Within DD-RSH-CAM, the W_Al defect in AlGa₃P₄ (P4̄3m, cubic) (ordered alloy) is found to have a minimum W–P interatomic distance in charge state 0 of 2.35 Å, a tungsten displacement from the lattice site in the 0 charge state of 0.01 Å, a minimum W–P interatomic distance in charge state -1 of 2.34 Å and a tungsten displacement from the lattice site in the -1 charge state of 0.01 Å.